Computed values

Compound, System, Method, Remark, Lowest harmonic frequency in the band [cm⁻¹], Highest harmonic frequency in the band [cm⁻¹]
α-cristobalite SiO2(101) with 4.9 single silanols per nm², "band of the umbrella of CH3 bonded to Si (3 modes per cell) at the reacting site before the step O-SiMe3* + Al2Me6 → O-Al2Me5* + SiMe4 (earlier: SiMe3(NMe2) binds at O-H and loses NMe2 as HNMe2), 1.6 nm² cell", r2SCAN+rVV10, such values missed their lab check in r2SCAN+rVV10, 1268, 1279
"hydroxylated monoclinic HfO2(001), with 7.6 bridging OH per nm²", "band of the bend of OH bonded to two Hf (the 3rd highest in wavenumber of 4 such; 3 modes per cell) at the reacting site after the step O-H* + MoO2Cl2 → O-MoO2Cl* + HCl, 1.1 nm² cell", r2SCAN+rVV10, such values missed their lab check in r2SCAN+rVV10; the product may have lower forms, 761, 780
bare Ru(0001), "band of the bend of CH bonded to two C and Ru (the 6th highest in wavenumber of 6 such; 2 modes per cell) at the reacting site before the step C5H5* + H* → CpH (earlier: CpH dissociates at a bond to H), 1.0 nm² cell", r2SCAN+rVV10, such values missed their lab check in r2SCAN+rVV10, 730, 738
amorphous InGaZnO4 surface model (OH coverage = 6.9 nm⁻²), "band of the antisymmetric deformation of CH3 bonded to Si (6 modes per cell) at the reacting site after the step O-H* + SiMe3(NMe2) → O-SiMe3* + HNMe2, 1.2 nm² surface cell", r2SCAN+rVV10, "such values missed their lab check in r2SCAN+rVV10; one small patch, and a learned potential made the glass; the product may have lower forms", 1429, 1462